First-principles data

| Formula | Space group | System | Functional | Result |
|---|---|---|---|---|
| Ni20B6Sn3 | Fm-3m | +1.5% uniaxial strain along [111] | DFT (PBEsol) | largest spin moment on one atom 0.043 μB; energy relative to the unstrained cell 1.649 meV/atom; uniaxial stress, positive in tension 3.423 GPa |
| tetragonal Li₂Pb₅ | P4/mbm, #127 | - | DFT (r2SCAN) | density 9.267 g/cm³; mean distance to the nearest neighbour 3.143 Å; lattice constant a 10.69 Å; lattice constant c 3.293 Å; mean distance from the Pb site to its 10 nearest neighbours 3.271 Å |
| RuCuAl2 | P4/mmm | - | SevenNet-0 (machine-learned potential) | volume 13.4 Å³/atom |
| monoclinic Hf₂TiVSe₈ | Pm, #6 | - | DFT (PBEsol) | density of states within about 0.4 eV of the Fermi level 0.378 states/eV per atom; spin polarisation near the Fermi level 69.73 %; largest spin moment on one atom 1.054 μB |